*CH3NH → *CH2NH + *H on TaSi2(10-12) (Si-terminated) by harmonic transition-state theory on rev-vdW-DF2 (remark: this method missed its lab check on barriers; the surface itself rearranges) → log10 k_b (s⁻¹ per site, unit coverages) at 300 °C 3.1
amorphous HfO2 with a surface F density of 6.7 nm⁻², inhibitor layer of butanethiol (bound by BuSH + F* → C4H9S* + HF), surface cell area 1.19 nm², 0.8 molecules nm⁻² by r2SCAN+rVV10 (remark: one patch of a glass that a learned potential made; sensitive to the site; the slab has a lower form; this layer may not form) → highest occupied Kohn-Sham eigenvalue of the slab, measured from the vacuum level -6.76 eV, conduction-band edge of the slab with respect to the vacuum level -2.40 eV
(Li, Nb) co-doped layered hexagonal GaN with 12.5% Li and 12.5% Nb on the cation sites, layers held flat, zero pressure, one Ga36Li6Nb6N48 SQS by LDA (remark: not checked against measurements) → a-axis lattice constant 3.324 Å, c-axis length 4.611 Å
Si, divacancy, ground-state structure at each charge state q by r²SCAN (remark: the spin is unsure) → E(+1/0) - E_VBM 0.04 eV, pressure derivative of the (+1/0) level position above the valence-band maximum -27 meV/GPa, pressure coefficient of the (+1/0) transition level relative to the conduction band, as depth below the CBM 10 meV/GPa
bare ruthenium(0001), reaction [C2H5O]* + Hf(MeCp)2Me(OMe) → Me* + [C2H5O]Hf(MeCp)2(OMe) (Hf(MeCp)2Me(OMe) = methoxo(methyl)bis(methylcyclopentadienyl)hafnium) at a full inhibitor layer of ethanol (bound by EtOH → C2H5O* + ½ H2; 5.7 per nm²), cell footprint 1.57 nm², gas pressure set to 10 Pa by transition-state theory on optB88-vdW//r2SCAN+rVV10 (remark: not checked against measurements; an unconfirmed saddle; with estimated vibrations) → log10(k/s⁻¹) from the adsorbed state at 250 °C -8.8
rhombohedral LaAlO3 in R-3c, Mg on Al's site, in its lowest form at each charge by HSEsol (remark: rough, as the host's stress is far from linear; the supercell may bias an open shell's anisotropy; not checked against measurements) → change in formation energy per unit tensile biaxial strain in the (001) plane for charge state +1 with the Fermi level at the valence band maximum -255 meV/%, dE_f/dε for uniaxial stress ∥ [100] (ε > 0 in tension, q = +1, E_F = E_VBM, min. over orientations) -58 meV/%, maximum strain derivative of the defect formation energy over orientations, uniaxial tension along [100], charge state +1, Fermi level at the VBM -32 meV/%
gaseous SOF, name: fluorooxosulfur by ωB97X-D3(BJ) → zero-point vibrational energy (ZPVE) 0.154 eV
polar Pca2₁ phase of HfO2 with 12.5 cat.% Al and 12.5 cat.% Nb, zero pressure, one Hf24Al4Nb4O64 SQS by r2SCAN+rVV10 → mean atomic charge of Al from Bader analysis 2.60 e, mean atomic charge of Hf from Bader analysis 2.73 e, mean atomic charge of Nb from Bader analysis 2.88 e, mean atomic charge of O from Bader analysis -1.36 e
bond scission of adsorbed SiI3OCH3 that gives CH3O* and SiI3* on the Si-terminated (10-12) surface of NbSi2 by optB88-vdW//rev-vdW-DF2 (remark: not checked against measurements) → ΔE_rxn (species adsorbed separately) -1.21 eV
wurtzite-type Al0.75Sc0.25N containing Hf at 12.5% of cation sites and charge-balancing cation vacancies at 4.17% of cation sites, zero pressure, one Al28Sc12Hf6N48 SQS by HSE06 on r2SCAN+rVV10 geometries (remark: this method missed its lab check) → computed energy band gap (counting any defect levels) 3.75 eV
non-crystalline In–Ga–Zn oxide with [In]:[Ga]:[Zn] = 4:1:1, O atom (bonded to 4 In; 3.88 Å from the defect) at interstitial H (charge -1; as a hydroxyl; nearest metals Ga at 2.5 Å, Zn at 2.7 Å, In at 2.7 Å, Zn at 3.1 Å and In at 3.2 Å) by HSE06 on r2SCAN geometries (remark: such values missed their lab check; a learned potential made the glass; it may ionize in a larger cell; metals trap two of the electrons, and in HSE06 such forms are almost never as stable as charge +1) → ¹⁷O quadrupole coupling C_Q (eQV_zz/h) 3.17 MHz
wurtzite GaN with Sc on 50% of the cation sites, with the dopants confined to every second basal plane, stress-free, Ga24Sc24N48 cell by PBEsol (remark: the same calculation in r2SCAN+rVV10 missed its lab check) → ordinary component of the high-frequency dielectric tensor, E ⊥ c 6.68, ε∞ (E ∥ c) 6.50
CH3CCH adsorbed on Si-terminated tetragonal MoSi2(112) by rev-vdW-DF2 → change in zero-point energy upon adsorption 0.09 eV, net adsorbate charge (Bader partitioning of the electron density) -1.53 e, adsorbate-induced work function change, one adsorbate per 1.24 nm² -0.31 eV, wavenumber of the stiffest harmonic adsorbate mode 2981 1/cm
sigma-9 (221)[1-10] symmetric tilt grain boundary in bcc Mo containing Re, 0.89 nm² per solute atom by r²SCAN (remark: only its sign was checked against measurements) → Rice-Wang embrittlement energy per solute atom, signed negative for embrittlers and positive for cohesion enhancers, solute not redistributed after cleavage 0.75 eV, segregation-induced change in ideal work of fracture per unit area, solute staying at its as-cleaved site 0.13 J m⁻²
amorphous Si3N4 with surface densities of 4.3 NH2 and 4.3 NH per nm², bis(acetylacetonato)dioxomolybdenum adsorbed on a full inhibitor layer of acetylacetone (enol) (bound by Hacac + NH2* → C5H7O2* + NH3; 3.4 per nm²), less one molecule per cell,, cell footprint 1.16 nm², gas pressure set to 10 Pa by transition-state theory on optB88-vdW//r2SCAN+rVV10 (remark: not checked against measurements; crowded by its periodic images; one patch of a glass that a learned potential made; the slab has a lower form; with estimated vibrations) → log10 of the equilibrium fractional coverage by the intact molecule at 250 °C, ignoring reactions -2.6
near-interfacial (V_O + Cl) defect in the a-Al2O3/bixbyite In2O3(001) heterostructure, depth into In2O3 (bixbyite) from interface 1: 7.3 Å by HSE06 (remark: one site in one model; not checked against measurements) → chlorine binding energy (positive when bound, relative to the free atom) for a charge-conserving reaction at q = +1 2.75 eV, energy released on capturing an isolated chlorine atom from vacuum (E_F − E_V = 0 in bixbyite In2O3) 0.09 eV, Cl binding energy E_b (free-atom reference, positive if bound, E_F at bixbyite In2O3 midgap) 1.40 eV, binding energy with respect to free atomic chlorine for a Fermi level at the conduction-band edge of bixbyite-type In2O3 (positive means favourable) 2.70 eV
non-crystalline In–Ga–Zn oxide with [In]:[Ga]:[Zn] = 1:3:6, O atom (of a hydroxyl; neighbours Zn at 2.00 Å (which has 4 O), Zn at 2.12 Å (5 O), Zn at 2.19 Å (5 O); H at 0.990 Å; 0.99 Å from the defect) at interstitial H (charge +1; as a hydroxyl; nearest metals Zn at 2.4 Å, Zn at 2.5 Å, Zn at 2.6 Å, Zn at 2.8 Å and Zn at 2.9 Å), convolved with a 1 eV broadening function, energies calibrated on the observed peak of ZnO by r2SCAN with a full core hole (remark: not checked against measurements; a learned potential made the glass; includes a lasting rearrangement of the glass) → O K-edge absorption cross section at the 1st of 2 peaks 1.05 Mb, σ_abs at O K-edge peak 2 of 2 1.61 Mb
amorphous SiO2 with 4.1 OH per nm², reaction O-H* + Hf(OiPr)4 → O-Hf(OiPr)3* + iPrOH (Hf(OiPr)4 = tetraisopropoxohafnium) at a full inhibitor layer of acetic acid (bound by AcOH + OH* → C2H3O2* + H2O; 3.4 per nm²), 1.45 nm² cell, gas at 10 Pa by transition-state theory on r2SCAN+rVV10 (remark: not checked against measurements; from a constrained structure, not a true saddle; one patch of a glass that a learned potential made; the separated products may be too high; the slab has a lower form; the true top may be higher; with estimated vibrations) → log10 of the net turnover frequency in s⁻¹ at 150 °C, neglecting competing reactions 3.4, log10 of the net turnover frequency in s⁻¹ at 250 °C, neglecting competing reactions 2.0, log10 of the net turnover frequency in s⁻¹ at 350 °C, neglecting competing reactions 0.8
Br in place of one Si atom 3.0 Å below the Co/Si-terminated CoSi(100) surface by r2SCAN+rVV10 on rescaled rev-vdW-DF2 geometries (remark: the same calculation in rev-vdW-DF2 missed its lab check on pure metals; the slab may have a lower magnetic state; the clean slab may be magnetic) → ΔE for host + HBr(g) → host with Br replacing one Si + ½ H2(g) + Si(s) 5.44 eV
SiCl2F adsorbed on Si-terminated ZrSi2(021) (axes c < a < b) by r2SCAN+rVV10//rev-vdW-DF2 (remark: the same calculation in rev-vdW-DF2 missed its lab check) → E_f (vs. HF(g), SiH4(g), HCl(g), H2(g)) -4.13 eV
Pca2₁ ZrO2 with 3.12% Sr on cation sites, compensated by vacancies on 1.56% of O sites, (001) film, +2% biaxial strain, one Zr31SrO63 SQS by r2SCAN+rVV10 → Born effective charge Z* of Sr (average) 2.63 e, Born effective charge Z* of Zr (average) 5.34 e, Born effective charge Z* of O (average) -2.67 e
5-layer stack of BN in Ab Bc Cb Ac Ca stacking, sites labeled bottom to top, uppercase for anions and lowercase for cations by LDA (remark: not checked against measurements; the LDA lacks long-range dispersion) → binding energy per interface between layers 10.14 meV/Å^2
Ti(N(CH3)2)4 adsorbed on Al-terminated γ-TiAl(110) by rev-vdW-DF2 (remark: this method missed its lab check) → adsorbate binding energy (negative = attractive) -1.58 eV, E_f (vs. Ti(s), CH4(g), NH3(g), H2(g)) 4.22 eV
*MoCl2 → *MoCl + *Cl on Mo3Si(110) (Si-terminated) by optB88-vdW//rev-vdW-DF2 (remark: the same calculation in rev-vdW-DF2 missed its lab check) → intrinsic activation energy of the surface step, from the adsorbed reactant 0.33 eV
gaseous Rh(CO)(N2)⁺, triplet, cation of: carbonyl(dinitrogen)rhodium by ωB97X-D3(BJ) → zero-point vibrational energy (ZPVE) 0.426 eV, lowest harmonic vibrational frequency 76 1/cm, highest harmonic frequency 2505 1/cm
Si0.5Ge0.5(100)-(2×1), with one Cl on each dimer atom, reaction Cl* + GeH4 → H* + GeH3Cl, 1.22 nm² cell, gas at 10 Pa by transition-state theory on optB88-vdW//r2SCAN+rVV10 (remark: r2SCAN+rVV10 missed its lab check on sticking probabilities; one random arrangement of the alloy) → log10 of the net turnover frequency in s⁻¹ at 150 °C, neglecting competing reactions -11.6, log10 of the net turnover frequency in s⁻¹ at 250 °C, neglecting competing reactions -9.0, log10 of the net turnover frequency in s⁻¹ at 350 °C, neglecting competing reactions -7.3, log10 of the net turnover frequency in s⁻¹ at 450 °C, neglecting competing reactions -6.0
(221)[1-10] Σ9 symmetric tilt grain boundary in fcc copper by PBEsol (remark: the same calculation in r2SCAN missed its lab check) → grain boundary energy per unit area 0.931 J m⁻²
O-adsorbed TiN(100) (θ = 8.4 O/nm², initially adsorbate-free surface), reaction 1/2 O2(g) → O(surface), A = 0.71 nm² per surface cell by r2SCAN+rVV10 (remark: not checked against measurements; a rebuilt layer, which a real surface needn't reach; the slab may be too thin) → average reaction energy from zero to this coverage -3.45 eV, avg. reaction energy, initial coverage 5.6 nm⁻², final coverage as stated -3.41 eV
hydroxylated β-Ga2O3(010), with 5.8 terminal OH and 5.8 bridging OH per nm², reaction O-GaMe2* + H2O → O-GaMe(OH)* + CH4 (co-reactant's ligand exchange; following O-H* + GaMe3 → O-GaMe2* + CH4; the grafted Ga is bonded to one O and one OH of the surface), 1.37 nm² cell by r2SCAN+rVV10 (remark: this method missed its lab check on barriers) → energy barrier measured from the adsorbed state 0.90 eV, transition state energy with respect to the isolated reactants -0.07 eV, reverse barrier from the adsorbed products 1.16 eV
non-crystalline In–Ga–Zn oxide with [In]:[Ga]:[Zn] = 2:1:1, O atom (bonded to 4 In; 3.24 Å from the defect) at interstitial H (charge -1; as a hydroxyl; nearest metals In at 2.5 Å, In at 2.7 Å, Zn at 2.8 Å, Zn at 2.8 Å and In at 2.9 Å) by r²SCAN (remark: not checked against measurements; a learned potential made the glass; the structure isn't a minimum in HSE06; metals trap two of the electrons, and in HSE06 such forms are almost never as stable as charge +1; includes a lasting rearrangement of the glass; without the cell's charged background, about 0.2 eV higher per unit of positive charge; with the core hole its sign may differ) → O 1s XPS binding energy shift (initial-state approximation) referenced to the mean of all O sites in the defect-free film 0.07 eV, initial-state O 1s core-level binding energy shift relative to the same atom in the defect-free structure -0.07 eV
Rh in Fm-3m, Sn on Rh's site at the intrinsic stacking fault on (111) by r²SCAN → Bader charge of Sn at the site nearest the fault plane 0.90 e, nearest-neighbour distance of Sn at the site closest to the fault plane 2.728 Å, Bader charge of Sn far from the fault 0.90 e, Sn nearest-neighbour distance far from the fault plane 2.724 Å, relaxation volume far from the fault 5.4 Å³
a free-standing (011) film of 4 cation layers cut from monoclinic (P21/c) ZrO2, bare by r2SCAN+rVV10 (remark: not checked against measurements) → eff. coordination no., cation layer 1 from the surface, avg. of both faces 5.2, eff. coordination no., cation layer 2 from the surface, avg. of both faces 6.4